First-principles data

r²SCAN predicts that a metal with a share of the trapped electrons at interstitial H (charge -1; with two electrons trapped on metals) in In-Ga-Zn oxide (amorphous, 10:1:1 metal atomic ratio) (remark: such values missed their lab check, which had only other elements; a learned potential made the glass; most sites may ionize in a larger cell; some sites aren't minima in HSE06; most sites include a lasting rearrangement of the glass; most sites are probably less stable than at charge +1) has a size of the quadrupole coupling C_Q of ¹¹⁵In (mean over the 7 sites where it's bonded to 5 O) of 190 MHz.
r²SCAN predicts that the metal atom (of those within 4 Å) whose 1s level changes most at an O vacancy (charge +2) in In-Ga-Zn oxide (amorphous, 5:1:6 metal atomic ratio) (remark: such values missed their lab check, which had only other elements; a learned potential made the glass; some sites aren't minima in HSE06; some sites include a lasting rearrangement of the glass) has a size of the quadrupole coupling C_Q of ¹¹⁵In (mean over 14 sites where that is In) of 288 MHz, a size of the quadrupole coupling C_Q of ¹¹⁵In (lowest of 14 sites where that is In) of 73 MHz, a size of the quadrupole coupling C_Q of ¹¹⁵In (highest of 14 sites where that is In) of 589 MHz, a scatter (1σ) of the size of the quadrupole coupling C_Q of ¹¹⁵In (over 14 sites where that is In) of 127 MHz, a size of the quadrupole coupling C_Q of ¹¹⁵In (mean over the 7 sites where it's bonded to 4 O) of 335 MHz and a size of the quadrupole coupling C_Q of ¹¹⁵In (mean over the 6 sites where it's bonded to 5 O) of 241 MHz.
LAK on r2SCAN geometries gives the nearest metal to an H on metal at an O vacancy holding one H (charge -1; with two electrons trapped on metals) in amorphous ternary oxide containing indium and gallium in a mole ratio of 3 to 1 (remark: such values missed their lab check, which had only other elements; a learned potential made the glass; most sites may ionize in a larger cell; some sites aren't minima in HSE06; most sites are probably less stable than at charge +1) a size of the quadrupole coupling C_Q of ¹¹⁵In (mean over 7 sites where that is In) of 295 MHz, a size of the quadrupole coupling C_Q of ¹¹⁵In (lowest of 7 sites where that is In) of 76 MHz, a size of the quadrupole coupling C_Q of ¹¹⁵In (highest of 7 sites where that is In) of 593 MHz, a scatter (1σ) of the size of the quadrupole coupling C_Q of ¹¹⁵In (over 7 sites where that is In) of 165 MHz, a size of the quadrupole coupling C_Q of ¹¹⁵In (mean over the 3 sites where it's bonded to 4 O and 1 H) of 308 MHz and a size of the quadrupole coupling C_Q of ¹¹⁵In (mean over the 4 sites where it's bonded to 5 O and 1 H) of 286 MHz.
HSE06 on r2SCAN geometries predicts that the metal atom (of those within 4 Å) whose 1s level changes most at an O vacancy (charge +2) in In-Ga-Zn oxide (amorphous, 3:1:2 metal atomic ratio) (remark: such values missed their lab check, which had only other elements; a learned potential made the glass; some sites aren't minima in HSE06; some sites include a lasting rearrangement of the glass) has a size of the quadrupole coupling C_Q of ¹¹⁵In (mean over 17 sites where that is In) of 285 MHz, a size of the quadrupole coupling C_Q of ¹¹⁵In (lowest of 17 sites where that is In) of 87 MHz, a size of the quadrupole coupling C_Q of ¹¹⁵In (highest of 17 sites where that is In) of 432 MHz, a scatter (1σ) of the size of the quadrupole coupling C_Q of ¹¹⁵In (over 17 sites where that is In) of 91 MHz and a size of the quadrupole coupling C_Q of ¹¹⁵In (mean over the 11 sites where it's bonded to 5 O) of 296 MHz.
LAK on r2SCAN geometries gives the metal atom (of those within 4 Å) whose 1s level changes most at interstitial H (charge +1) in amorphous ternary oxide containing indium and zinc in a mole ratio of 2 to 1 (remark: such values missed their lab check, which had only other elements; a learned potential made the glass; some sites include a lasting rearrangement of the glass) a size of the quadrupole coupling C_Q of ¹¹⁵In (mean over 18 sites where that is In) of 242 MHz, a size of the quadrupole coupling C_Q of ¹¹⁵In (lowest of 18 sites where that is In) of 122 MHz, a size of the quadrupole coupling C_Q of ¹¹⁵In (highest of 18 sites where that is In) of 396 MHz, a scatter (1σ) of the size of the quadrupole coupling C_Q of ¹¹⁵In (over 18 sites where that is In) of 72 MHz, a size of the quadrupole coupling C_Q of ¹¹⁵In (mean over the 11 sites where it's bonded to 5 O) of 258 MHz and a size of the quadrupole coupling C_Q of ¹¹⁵In (mean over the 6 sites where it's bonded to 6 O) of 217 MHz.